Calculated properties

## second transition state for cleavage of the Ge–O bond in the GeO2 cluster model GeCl(OH)2-OGeH3 by OH⁻ in water, 3 further explicit waters, etchant at 1 mol/L, associative path; at this point: 2 H transfers
B3LYP-D4/C-PCM results
Ge–O distance to the leaving group: 1.977 Å
imaginary-mode frequency ν_i (magnitude): 1022 cm-1